DFT results

- ZB AsGa, (110)-oriented surface, 18.4 Å film: DFT (PBE) electron affinity 4.22 eV [expt.: electron affinity 4.07 eV (single crystal, (110) face, photoelectric threshold minus gap)]
- 1T'-TaTe2, (010)-oriented surface, 7.2 Å film: DFT (PBE) density of states within about 0.4 eV of the Fermi level 0.502 states/eV per atom
- AsCdPSn (I212121): PET-OMAD-S (machine-learned potential) energy of mixing from CdSnP2 and CdSnAs2 in the I-42d structure 3.485 meV/atom
- ordered Si0.5Ge2.5N4 (Pm): DFT (PBE) mean electronic relative permittivity 5.055, long-wavelength refractive index (mean over directions) 2.248
- Sr2InSbN4 (C2/m), (100) surface, 11.6 Å film: DFT (PBE) mean distance to the nearest neighbour 2.295 Å, distance between the film's outermost nuclei 10.82 Å, shortest distance between two atoms 2.118 Å
- ordered Sn0.2Si0.8C (I-4): DFT (PBEsol) lattice constant a 7.081 Å, lattice constant c 4.495 Å
- CrN (P-6m2), (11-20) surface, 6.6 Å film: DFT (PBEsol) (remark: doubtful) work function 4.57 eV
- AlBiFe2O6 (R3), Fe-site Sn (Sn_Fe) (site 1 of 2), 1 in 8: DFT (r2SCAN) net spin moment of the cell 4.042 μB, largest spin moment on one atom 3.979 μB
- AlCo (C2/m), (010)-oriented surface, 3.9 Å film: DFT (PBE) computed band gap 0.00 eV [expt.: bulk AlCo (Pm-3m): band gap 0 eV (metallic, no gap)]
- A15 Nb3Pb (Pm-3n), neutral Nb-on-Pb antisite, 32-atom cell, Pb-rich: DFT (PBE) defect formation energy -1.13 eV
- TaNiB2 (Pnma), (001) surface, 8.1 Å film: MACE-MPA-0 (machine-learned potential) surface energy 2.95 J/m²
- ordered Sn0.25Si0.25Ge0.5 (R3m), (11-20)-oriented surface, 8.2 Å film, hydrogen-capped: PBE+D3 ionization potential 4.53 eV